DFT results

At the r²SCAN level, AgNbHf2 [P4/mmm] shows a hafnium 5d occupation number per atom of 3.0, an occupied Hf 5d band centre relative to EF of -1.65 eV, a niobium 4d occupation number per atom of 4.5, an occupied Nb 4d band centre relative to EF of -1.47 eV, a silver 4d occupation number per atom of 9.7 and an occupied Ag 4d band centre relative to EF of -5.50 eV. According to r²SCAN, Zr3IrPd [Cmcm] has a volume-normalized absorption cross section of a small nanosphere in water (400–700 nm) of 17 μm²/μm³ and a volume-normalized absorption cross section of a small nanosphere in water (700–1350 nm) of 4.1 μm²/μm³. At the r²SCAN+U level, V3NiO8 [P1] shows an E_VBM − E_VBM(opposite spin) of 0.72 eV and an energy of the other spin channel's band edge above the conduction band minimum of 0.27 eV. According to r²SCAN+rVV10 shifted to the HSE06 gap, AgSeS2O8 [C2/m] has a refractive index for 589 nm light polarised at an angle of 45° to the a-axis of 1.94, a refractive index n at 5° from [010] (λ = 589 nm) of 2.22 and a refractive index at 34° from [001] at a wavelength of 589 nm of 2.48. At the r²SCAN+rVV10 shifted to the HSE06 gap level, C12H16N2O6S2 [P21/c] shows a photon energy at which the direct absorption coefficient reaches 1 μm⁻¹ of 3.80 eV, a computed optical absorption onset relative to Eg of 0.00 eV, a photon energy at which the direct absorption coefficient reaches 10 μm⁻¹ of 4.02 eV, an α at 589 nm (direct transitions only) of 0.00 per μm and an ideal PCE at 0.5 μm absorber thickness (direct transitions only) of 0.2 %. At the r²SCAN level, Ag3Mg2Ba [Cmcm] shows a Drude plasma frequency of 3.68 eV, a Fermi velocity vF (rms) of 5.30 ×10⁵ m/s, a λ × ρ0 of 20.9 ×10⁻¹⁶ Ω m², a smallest principal plasma frequency of 3.14 eV, a maximum plasma frequency of 4.04 eV and a resistivity × MFP along the best axis of 18.4 ×10⁻¹⁶ Ω m². According to HSE, ordered Hg0.25Cd0.75Cl2 [R-3m] has a computed smallest direct band-gap energy Eg,dir of 3.78 eV, a computed band gap including spin-orbit coupling of 3.73 eV and a computed minimum direct band gap with spin-orbit coupling of 3.73 eV. According to r²SCAN, Sr8InSn2 [C2/m] has an In spin moment magnitude (with SOC) of 0.20 μB and a net spin moment μS from a spin-orbit calculation of 0.79 μB per formula unit. At the r²SCAN+rVV10 level, Cs2Li2TiS4 [P42/mcm] shows an electron effective mass in the ab plane of 1.4 m_e and an electron effective mass along the c axis of 3.4 m_e. According to r²SCAN+rVV10, Ag2KPSe4 [I-42m] has a dE_g/dP of -58.8 meV/GPa, a computed derivative of the band gap with respect to ln V of 2.00 eV, a computed direct-gap volume deformation potential aV of 5.33 eV and a bulk modulus of 34.0 GPa. According to r²SCAN+rVV10 shifted to the HSE06 gap, KTlReBr6 [P-31c] has an ordinary refractive index at 589 nm of 2.15 and a n (E ∥ c, λ = 589 nm) of 2.17. At the r²SCAN level, TcLi3H6 [Pnnm] shows an average volume per atom of 7.2 A^3/atom. At the r²SCAN+rVV10 shifted to the HSE06 gap level, C11H11F3O4 [C2] shows a static index of refraction (electronic only) of 1.66, a high-frequency dielectric constant ε∞ of 2.77, a n(589 nm) of 1.69, a birefringence Δn at long wavelengths of 0.078, a 589 nm birefringence of 0.085 and an Abbe value of 34. At the r²SCAN level, Cd2Sc2C [R-3m] shows an average volume per atom of 19.0 A^3/atom. According to r²SCAN, o-zirconium ruthenium phosphide has a zirconium 4d occupation number per atom of 3.1, an occupied Zr 4d band centre relative to EF of -2.80 eV, a ruthenium 4d occupation number per atom of 7.4, an occupied Ru 4d band centre relative to EF of -2.84 eV, a phosphorus 3p occupation number per atom of 3.5 and an occupied P 3p band centre relative to EF of -4.97 eV. According to r²SCAN+rVV10, PuK2RbBr6 [P21/c] has an average volume per atom of 36.7 A^3/atom. At the r²SCAN+U level, UNaCsCl6 [P-31c] shows a U spin moment magnitude (with SOC) of 1.77 μB and a net spin moment μS from a spin-orbit calculation of 1.90 μB per formula unit. According to r²SCAN+rVV10, C12H15F3N4O2Sn [P-1] has a mean atoms-in-molecules (AIM) basin volume for Sn of 9.9 Å3, a mean atoms-in-molecules (AIM) basin volume for C of 9.0 Å3, a mean atoms-in-molecules (AIM) basin volume for O of 16.6 Å3, a mean atoms-in-molecules (AIM) basin volume for N of 10.9 Å3, a mean atoms-in-molecules (AIM) basin volume for H of 5.9 Å3 and a mean atoms-in-molecules (AIM) basin volume for F of 17.6 Å3. At the r²SCAN level, Ga2Pd7Ca3 [R-3m] shows a volume-normalized absorption cross section of a small nanosphere in water (400–700 nm) of 21 μm²/μm³ and a volume-normalized absorption cross section of a small nanosphere in water (700–1350 nm) of 5.0 μm²/μm³. According to r²SCAN+rVV10, Mn2CaSb2 [P-3m1] has a hole effective mass in the ab plane of 0.31 m_e and a hole effective mass along c of 1.2 m_e. At the r²SCAN level, tin monophosphide [I4mm] shows an unscreened Drude plasma energy of 7.39 eV, a smallest eigenvalue of the unscreened plasma frequency tensor of 2.86 eV, a lowest-energy plasmon of 1.72 eV, an interband absorption onset energy of 1.50 eV, a transparency window width above the plasmon energy of 0.00 eV and a total solar absorptance of an opaque surface of 39 %. According to r²SCAN, Ni3CaGe2 [P6/mmm] has an absorptive part of the interband relative permittivity at 3 eV of 7.7 and an absorptive part of the interband relative permittivity at 5 eV of 7.3. At the r²SCAN+rVV10 level, C12H14Br2I4N2Pb [P21/c] shows an average volume per atom of 15.9 A^3/atom. At the r²SCAN level, AlNi2La6 [Immm] shows a shortest La–Ni bond length of 2.58 Å, a shortest Ni–Al bond length of 2.87 Å and a shortest La–Al bond length of 3.15 Å. At the r²SCAN level, CuFeYGe2 [I-4m2] shows a worst-axis ρ0λ of 25.9 ×10⁻¹⁶ Ω m². At the r²SCAN+U level, Ba2CuZnFe2F14 [C2/c] shows a site-resolved magnetic moment (Cu) of -0.80 μB and a site-resolved magnetic moment (Fe) of 4.06 μB. According to r²SCAN+rVV10, In2MnCuTe4 [I-42m] has a Mn spin moment magnitude (with SOC) of 4.21 μB and a net spin moment μS from a spin-orbit calculation of 4.36 μB per formula unit. At the HSE level, Li2CrTc3O8 [R3m] shows a computed bandgap energy of 0.67 eV. According to r²SCAN, Ir2TiSc [P4/mmm] has a color coordinate L* of 74, an a* of 2, a CIELAB yellow-blue coordinate b* of 0.00 and a C* (CIELAB color) of 2. At the HSE level, Cs4GeBr6 [R-3c] shows a computed smallest direct band-gap energy Eg,dir of 4.34 eV and a computed band gap including spin-orbit coupling of 4.31 eV. According to r²SCAN shifted to the HSE06 gap, LaP7 [P21/c] has a static index of refraction (electronic only) of 3.44, a high-frequency dielectric constant ε∞ of 11.8, a n(589 nm) of 4.12, a birefringence Δn at long wavelengths of 0.121, a 589 nm birefringence of 0.388 and a photon energy at which the direct absorption coefficient reaches 1 μm⁻¹ of 1.66 eV. At the r²SCAN shifted to the HSE06 gap level, ZrCrAgS4 [P2/m] shows a computed optical absorption onset relative to Eg of 0.06 eV, a photon energy at which the direct absorption coefficient reaches 10 μm⁻¹ of 2.10 eV, an α at 589 nm (direct transitions only) of 10 per μm and an ideal PCE at 0.5 μm absorber thickness (direct transitions only) of 31.2 %.